We ran r2SCAN+rVV10 on AsOCl (P2₁/c, no. 14) and found that its electron density of states mass is 0.97 m_e, its effective density of conduction states at 300 K is 2.4e+19 per cm³, its distance to the next conduction band is 1.37 eV, its hole mass is 0.87 m_e, its hole density of states mass is 1.3 m_e and its effective density of valence states at 300 K is 3.8e+19 per cm³.
We ran DFT-r2SCAN on CuAcKO₃ (C2/m, no. 12) and found that its electron density of states mass is 7.7 m_e, its effective density of conduction states at 300 K is 5.3e+20 per cm³, its distance to the next conduction band of its spin is 0.00 eV, its hole mass is 0.81 m_e, its hole density of states mass is 4.5 m_e and its effective density of valence states at 300 K is 2.4e+20 per cm³.
When IrSr₂NaO₆ (P2₁/c, no. 14) is calculated with DFT-r2SCAN, the electron density of states mass is 12 m_e, the effective density of conduction states at 300 K is 1e+21 per cm³, the distance to the next conduction band of its spin is 0.00 eV, the hole mass is 8.1 m_e, the hole density of states mass is 14 m_e and the effective density of valence states at 300 K is 1.2e+21 per cm³.
When CsBiSnI6 (P312) is calculated with r2SCAN+rVV10, the electron density of states mass is 2.7 m_e, the effective density of conduction states at 300 K is 1.1e+20 per cm³, the distance to the next conduction band is 0.06 eV, the hole mass is 4.5 m_e, the hole density of states mass is 4.9 m_e and the effective density of valence states at 300 K is 2.7e+20 per cm³.
When InBiS₂ (P3m1, no. 156) is calculated with r2SCAN+rVV10, the electron density of states mass is 1.8 m_e, the effective density of conduction states at 300 K is 6e+19 per cm³, the distance to the next conduction band is 1.23 eV, the hole mass is 0.78 m_e, the hole density of states mass is 2.3 m_e and the effective density of valence states at 300 K is 8.9e+19 per cm³.
We ran r2SCAN+rVV10 on SnHg₂Rb₂Te₄ (C2/m, no. 12) and found that its electron density of states mass is 0.72 m_e, its effective density of conduction states at 300 K is 1.5e+19 per cm³, its distance to the next conduction band is 0.44 eV, its hole mass is 0.71 m_e, its hole density of states mass is 2.8 m_e and its effective density of valence states at 300 K is 1.2e+20 per cm³.
We ran r2SCAN+rVV10 on C₈H₁₂F₆N₃P (P1̄, no. 2) and found that its electron density of states mass is 7.2 m_e, its effective density of conduction states at 300 K is 4.9e+20 per cm³, its distance to the next conduction band is 0.06 eV, its hole density of states mass is 21 m_e, its effective density of valence states at 300 K is 2.4e+21 per cm³ and its distance to the next valence band is 0.22 eV.
When Pt₂PdCoO₆ (Cmmm, no. 65) is calculated with r2SCAN+U, the electron density of states mass is 3.7 m_e, the effective density of conduction states at 300 K is 1.8e+20 per cm³, the distance to the next conduction band of its spin is 0.24 eV, the hole mass is 1.4 m_e, the hole density of states mass is 4.1 m_e and the effective density of valence states at 300 K is 2.1e+20 per cm³.
We ran DFT-r2SCAN on LaPdSbO6 (P-31c) and found that its electron density of states mass is 9.1 m_e, its effective density of conduction states at 300 K is 6.9e+20 per cm³, its distance to the next conduction band is 0.00 eV, its hole mass is 5.4 m_e, its hole density of states mass is 16 m_e and its effective density of valence states at 300 K is 1.6e+21 per cm³.
We ran DFT-r2SCAN on HgRa₃Ge₂O₈ (P3̄m1, no. 164) and found that its electron density of states mass is 0.36 m_e, its effective density of conduction states at 300 K is 5.5e+18 per cm³, its distance to the next conduction band is 3.29 eV, its hole mass is 2.3 m_e, its hole density of states mass is 9.9 m_e and its effective density of valence states at 300 K is 7.9e+20 per cm³.
We ran DFT-r2SCAN on Cs3EuF6 (R-3m) and found that its electron density of states mass is 19 m_e, its effective density of conduction states at 300 K is 2.1e+21 per cm³, its distance to the next conduction band of its spin is 3.60 eV, its distance to the conduction bottom of the other spin is 3.67 eV, its hole density of states mass is 32 m_e and its effective density of valence states at 300 K is 4.5e+21 per cm³.
When C18H12N2NiO4 (C2/m) is calculated with r2SCAN+rVV10, the electron density of states mass is 4.3 m_e, the effective density of conduction states at 300 K is 2.2e+20 per cm³, the distance to the next conduction band of its spin is 0.01 eV, the hole mass is 45 m_e, the hole density of states mass is 12 m_e and the effective density of valence states at 300 K is 1e+21 per cm³.
We ran DFT-r2SCAN on GaZn₃NdBaO₇ (P6₃mc, no. 186) and found that its electron density of states mass is 0.33 m_e, its effective density of conduction states at 300 K is 4.8e+18 per cm³, its distance to the next conduction band is 1.66 eV, its hole mass is 3.1 m_e, its hole density of states mass is 8.4 m_e and its effective density of valence states at 300 K is 6.1e+20 per cm³.
We ran r2SCAN+U on Mn5Cr4O12 (P-1) and found that its electron density of states mass is 5.5 m_e, its effective density of conduction states at 300 K is 3.2e+20 per cm³, its distance to the next conduction band of its spin is 0.01 eV, its distance to the conduction bottom of the other spin is 1.39 eV, its hole mass is 3.6 m_e and its hole density of states mass is 2.7 m_e.
We ran r2SCAN+U+rVV10 on MnIn2I8 (C2/m) and found that its electron density of states mass is 1.1 m_e, its effective density of conduction states at 300 K is 2.8e+19 per cm³, its distance to the next conduction band of its spin is 0.43 eV, its hole mass is 1.8 m_e, its hole density of states mass is 4.1 m_e and its effective density of valence states at 300 K is 2.1e+20 per cm³.
When Ba₃As₂S₈ (P2₁/c, no. 14) is calculated with r2SCAN+rVV10, the electron density of states mass is 0.70 m_e, the effective density of conduction states at 300 K is 1.5e+19 per cm³, the distance to the next conduction band is 0.15 eV, the hole mass is 1.2 m_e, the hole density of states mass is 1.8 m_e and the effective density of valence states at 300 K is 6.3e+19 per cm³.